According to rVV10, SnPtS2Te2 [P2/m, monoclinic] (-2.4% axial strain in the [100] direction) (remark: doubtful: it relaxed to a cell whose proportions differ from the given one's by over 8%; without LO-TO splitting) has a highest phonon wavenumber at q = 0 (without LO–TO splitting) of 274 cm-1.
At the PET-MAD-S 1.6 (machine-learned potential) level, Ag2LaPtGa [I4mm, tetragonal] shows a bulk modulus of 94 GPa.
According to r²SCAN, L12 AuTi3 has a frequency of the lowest Γ-point optical mode (negative values denote imaginary frequencies) of 145.3 cm-1.
At the GGA-PBEsol level, SrAg2Se2 [I4/mmm, tetragonal] shows an elastic stiffness coefficient c33 of 106.6 GPa, an elastic stiffness coefficient c44 of 10.19 GPa, a ν_H of 0.355, an isotropic aggregate V_P of 3.585 km/s, an aggregate shear-wave velocity V_S of 1.698 km/s and a Debye temperature from elastic constants of 201.3 K.